First-principles data

r2SCAN+SOC run on NbTi2InB in P4/mmm finished: N(E) within ~0.2 eV of EF = 0.692 states/eV per atom
EAM (force field) run on Ti2AlAg in P4/mmm finished: bulk elastic modulus = 85 GPa
AM05 run on TiGe in P6_3/mmc finished: lowest Γ-point phonon frequency excluding acoustic modes (imaginary reported as negative) = 155.2 cm⁻¹
r2SCAN+rVV10 run on Sr2TiO4 in Pbam finished: average electron effective mass = 1.73 m0
DFT-PBEsol run on BaRuRhP2 in I-4m2 finished: atomic volume = 19 Å³ per atom
DFT (r2SCAN) run on FeSi-type PtAl, +1.6% (111) biaxial strain (remark: without LO-TO splitting) finished: highest-frequency Γ mode without LO–TO splitting = 336 cm⁻¹
DFT (r2SCAN) run on ordered BaTeSe0.5S1.5 in Fmm2 finished: atomic volume = 29 Å³ per atom
hybrid DFT (HSE06) run on ZnPbAsSb in Cc finished: formation energy per atom = -0.1 eV atom⁻¹